Simulation summary

Crystal & Symmetry & Case & Theory & Result \\
\hline
XA-type Mn$_2$CoGa (110) surface & - & film 6.0 angstroms in thickness & HISS & DOS within ~0.2 eV of E$_F$ 0.186 states/eV per atom; degree of spin polarisation around E$_F$ 75.76 %; maximum local spin moment 4.167 μ_B \\
VHf$_2$TaC$_4$ (11$\bar{2}$0) surface & R$\bar{3}$m & film 7.9 angstroms in thickness & GGA-PBEsol & DOS within ~0.2 eV of E$_F$ 0.300 states/eV per atom \\
BaCoSi$_2$ & Pmmn & - & HSE & DOS within ~0.2 eV of E$_F$ 0.440 states/eV per atom \\
Sr$_4$ZnIn (110) surface & P4/mmm & film 8.4 angstroms in thickness & r²SCAN & DOS within ~0.2 eV of E$_F$ 0.869 states/eV per atom \\